| crystal | space group | theory | remark | maximum zone-center phonon frequency (no LO-TO splitting) [1/cm] |
|---|---|---|---|---|
| marcasite-type RuAs₂ | - | DFT (r2SCAN) | without LO-TO splitting | 303 |
| ordered CdBeS₀.₅Se₁.₅ | P3m1 | DFT (r2SCAN) | without LO-TO splitting | 597 |
| In₂YbSb₂ | P-3m1 | DFT (r2SCAN) | without LO-TO splitting | 128 |
| Pd₈Mo₃Nb | C2/m | DFT (r2SCAN) | without LO-TO splitting | 227 |